| formula | space group | case | theory | remark | result |
|---|---|---|---|---|---|
| wolframite NiWO4 | - | +1.5% biaxial strain in the (010) plane, other dimensions held | HSE06 hybrid DFT | not the ground state | total magnetic moment per atom 0.33 Bohr magnetons per atom |
| MgZn2Sc2O6 | R3m | - | DFT (PBEsol) | - | static k value 15.1 |